DFT results

Within r2SCAN+rVV10, the 8-cation-layer CeO2(110) slab (fluorite, Fm-3m) in vacuum (O adatoms bound as peroxide, 2 per 42 Å² on each surface) (remark: not checked against measurements) is found to have a cation interlayer distance d_1,2, counted from the surface and averaged over the two sides of the slab of 1.822 Å, a cation interlayer distance d_2,3, counted from the surface and averaged over the two sides of the slab of 1.963 Å, a cation interlayer distance d_3,4, counted from the surface and averaged over the two sides of the slab of 1.904 Å and a cation interlayer distance d_4,5, counted from the surface and averaged over the two sides of the slab of 1.930 Å.
a slab model of the tetragonal Hf0.5Zr0.5O2 (001) surface (P42/nmc, free-standing, 6 cation layers) (Miller indices referred to a 3.6 × 3.6 × 5.2 Å cell, alternating Hf and Zr planes, 1 O replaced by NH per 26 Å² cell on each surface) was studied in r2SCAN+rVV10 (remark: not checked against measurements), where its cation interlayer distance d_1,2, counted from the surface and averaged over the two sides of the slab equals 2.604 Å, its cation interlayer distance d_2,3, counted from the surface and averaged over the two sides of the slab equals 2.609 Å and its cation interlayer distance d_3,4, counted from the surface and averaged over the two sides of the slab equals 2.603 Å.
a free-standing (111) slab of polar orthorhombic (Pca21) ZrO2 with 3 cation layers (polarization along c, 1 F⁻ adsorbed on the positive surface and 1 O replaced by F on the negative surface per 46 Å² cell) was studied in r2SCAN+rVV10 (remark: not checked against measurements), where its interplanar spacing of cation planes 1 and 2, indexed from the surface the polarization points toward equals 2.975 Å and its interplanar spacing of cation planes 2 and 3, indexed from the surface the polarization points toward equals 2.952 Å.
Within r2SCAN+rVV10, an isolated slab with 2 metal-atom layers built from bulk antipolar Pbca HfO2 in the (100) orientation (Miller indices referred to a 10.0 × 5.2 × 5.0 Å cell, clean surface) (remark: not checked against measurements) is found to have a cation interlayer distance d_1,2, counted from the surface and averaged over the two sides of the slab of 2.131 Å.
Within r2SCAN+rVV10, a free-standing (101) film of 5 cation layers cut from rutile (P42/mnm) SnO2 (bare) (remark: not checked against measurements) is found to have a cation interlayer distance d_1,2, counted from the surface and averaged over the two sides of the slab of 2.609 Å and a cation interlayer distance d_2,3, counted from the surface and averaged over the two sides of the slab of 2.663 Å.
Within r2SCAN+rVV10, a free-standing (110) film of 10 cation layers cut from rock salt (Fm-3m) MgO (2×2 cell, with 1 × (O replaced by 2 F) on each face per 50 Å² cell) (remark: not checked against measurements) is found to have a cation interlayer distance d_1,2, counted from the surface and averaged over the two sides of the slab of 1.382 Å, a cation interlayer distance d_2,3, counted from the surface and averaged over the two sides of the slab of 1.529 Å, a cation interlayer distance d_3,4, counted from the surface and averaged over the two sides of the slab of 1.465 Å, a cation interlayer distance d_4,5, counted from the surface and averaged over the two sides of the slab of 1.488 Å and a cation interlayer distance d_5,6, counted from the surface and averaged over the two sides of the slab of 1.477 Å.
a substrate-free film of 5 cation layers cut parallel to (100) from crystalline TiO2 of the α-PbO2 structure type (Pbcn) (Miller indices referred to a 4.5 × 5.5 × 4.9 Å cell, clean surface) was studied in r2SCAN+rVV10 (remark: not checked against measurements), where its cation interlayer distance d_1,2, counted from the surface and averaged over the two sides of the slab equals 2.238 Å and its cation interlayer distance d_2,3, counted from the surface and averaged over the two sides of the slab equals 2.256 Å.